We ran r²SCAN on the (110) surface plane of CsCl-type IrSc and found that its electron work function is 4.18 eV.